crystal	space group	system	functional	remark	result	experiment
CaI2	Pnnm	(001) surface, 9.1 Å film	PET-MAD-S 1.6 (machine-learned potential)	-	surface energy σ 0.28 J/m²	-
BaNCSCl	#11	arsenic at the carbon position (As_C), x_As = 12.5%	PBE	-	calculated max. energy gap near EF 1.565 eV; calculated HOMO-LUMO energy gap ΔEHL 0.831 eV	-
diberyllium boride	-	slab model of the (111) surface, ≈11-Å-thick layer	PBE	-	vacuum work function 4.52 eV	-
Sc2O3	R-3c	-	MACE-MPA-0 (machine-learned potential)	-	enthalpy of formation -3.67 eV atom⁻¹	Sc2O3 (Ia-3): formation enthalpy = -455.6 kcal/mol (298 K)
PdAu	#166	(0001) biaxial strain ε = +1% (a {111} plane of the underlying cubic structure)	PBEsol	-	unit-cell parameter a 2.846 angstrom; c-axis length 13.59 angstrom	-
sudburyite (palladium antimonide)	-	neutral palladium vacancy (V_Pd), 32-atom supercell	PBEsol	-	average nearest-neighbor outward relaxation at the defect site -0.058 angstrom; largest host-atom relaxation distance 0.123 angstrom	-
WMoC2	#25	nitrogen at the carbon position (N_C) (next to 2 Mo and 4 W), substituted fraction x = 1/16	PBEsol	-	substitution energy -1.41 eV	-
PtSeTe(11-20)	#156	7.8 Å thick layer	LDA	doubtful: it includes the strain energy of another functional's geometry	surface energy σ 1.14 J/m²	-
NaLi5Sb2	#156	-	LDA	-	polycrystalline longitudinal elastic wave velocity vl 4.415 km/s; polycrystalline shear wave velocity 2.741 km/s; Debye characteristic temperature from elastic data 331.3 K	-
2H-gallium(II) sulfide	-	free-standing 2D crystal, layer count 3	PBE+D3(BJ)	-	nearest-neighbor distance averaged over all atoms 2.343 angstrom; vertical height h between the lowest and highest atoms 19.97 angstrom; average layer spacing d_avg 7.668 angstrom	-
GeSiO4	#20	-	r2SCAN	-	enthalpy of formation -2.37 eV atom⁻¹	-
SnSiGe2(11-20)	#160	6.2 Å thick hydrogen-passivated film	PET-MAD-S 1.6 (machine-learned potential)	-	γ (relative to bulk and molecular H2) 0.346 J/m²	-
HgZnO2(11-20)	#156	3.4 Å thick layer	PBE0+D3(BJ)	-	electron affinity χ 3.28 eV	-
CdHfAs2O8	#119	-	MACE-MPA-0 (machine-learned potential)	without LO-TO splitting	highest Γ-point phonon frequency 847 cm^-1	-
Bi2InSbTe6	-	phosphorus at the tellurium position (P_Te) (site 2 of 6) in a sheet, substituted fraction x = 1/12	PBEsol	doubtful	total magnetic moment per cell 0.211 μ_B; highest spin moment of any atom 0.014 μ_B	-
Sb4Se3Te3	-	arsenic at the selenium position (As_Se) (6-fold site) in a sheet, substituted fraction x = 1/6	PBEsol	doubtful	vacuum work function 5.08 eV	-
TiMoAl4	#38	tungsten at the titanium position (W_Ti), 16.7% W-doped, at a (010) biaxial strain of -1% (ordered structure's axes)	PBEsol	-	mean density of states in a window of roughly ±0.4 eV centred on EF 0.612 states/eV per atom	-
hafnium carbide	#186	nitrogen at the carbon position (N_C) (site 2 of 2), substituted fraction x = 1/16	r²SCAN+D3(BJ)-ATM+SOC	doubtful: it includes the strain energy of another functional's geometry	substitution energy -2.49 eV	-
Ge4H	-	free-standing 2D crystal	r2SCAN	-	calculated energy gap 0.37 eV	-
CoNi2Si6	Immm	(100) surface, 3.8 Å film	PBEsol	-	surface energy σ 1.65 J/m²	-
Sr2HfRuO6	I4/m	Cl substituting for O (6-fold site), 8.33% Cl	PBEsol	doubtful: the average over energy may be far from the value at the Fermi level itself, and can even change the other way	mean density of states in a window of roughly ±0.4 eV centred on EF 0.338 states/eV per atom; spin polarization near the Fermi level -62.96 %	-
Ni2GeSi(100)	#31	3.4 Å thick layer	LDA	-	vacuum work function 4.67 eV	-
RbKCl2	#123	-	LDA	-	enthalpy of formation -2.12 eV atom⁻¹	-
trigonal tellurium(10-11)	-	8.4 Å thick layer	TPSS	-	vacuum work function 5.23 eV	Te (P3121): work function = 4.8 eV (approximate value)
GaAl2As3(100)	#119	8.1 Å thick layer	revPBE	-	E_vac − E_VBM 5.04 eV	-
Al2CS	R3m	neutral Al vacancy (3-fold site), under -2% of biaxial strain in the (0001) plane (on the ordered crystal's own axes), 28-atom cell	PBE	-	calculated HOMO-LUMO energy gap ΔEHL 0.000 eV	-
Sc2Ge2S5	#164	titanium at the scandium position (Ti_Sc), substituted fraction x = 1/8	optB88-vdW	doubtful	total magnetic moment per cell 1 μ_B; highest spin moment of any atom 0.761 μ_B	-
SnGe3O8	#10	-	PW91	doubtful: it includes the strain energy of another functional's geometry	enthalpy of formation -1.58 eV atom⁻¹	-
Mg2Zn	-	slab model of the (001) surface, t_film ≈ 10 Å, surface ∥ parent {0001}_hex	LDA	-	mean density of states in a window of roughly ±0.2 eV centred on EF 0.347 states/eV per atom	-
WMoSi4(101)	#123	11.9 Å thick layer	PBEsol	-	surface energy σ 2.49 J/m²	-
hcp aluminum(10-10)	#194	14.8 Å thick layer	MS2	doubtful: it includes the strain energy of another functional's geometry	surface energy σ 0.99 J/m²	Al (Fm-3m): mean surface energy = 0.98 J/m² (crystal-vapor)
HfSnSO3	#8	-	SevenNet-l3i5 (machine-learned potential)	-	V/N 14.8 Å^3/atom	-